Computed values

crystal; symmetry; functional; result
silver scandium hafnium telluride Ag3Sc3HfTe8; R-3m, rhombohedral; r²SCAN+rVV10; V/N 27.9 Å^3/atom
KInP2S7; C2, monoclinic; r²SCAN+SOC; "spin splitting ΔE_VB 0.00 meV; CB spin splitting 5 meV"
intermetallic NbPt2Cu; Pmmn, orthorhombic; r2SCAN; B_0 242 GPa
CaLaO(BO3); Pnma, orthorhombic; r²SCAN shifted to the HSE06 gap; "refractive index along the a axis at 589 nm 1.79; RI at 589 nm (along b) 1.77; refractive index along the c axis at 589 nm 1.79"